Simulation summary

Crystal  Symmetry  System  Functional  Ionization potential [eV]
SrZnBiH  P3m1  (11-20) surface, 9.0 Å film  HSE12  4.70
tetragonal MgZn2Se3(100) slab  I-4m2  film 8.1 angstroms in thickness  r²SCAN+D3(BJ)  6.16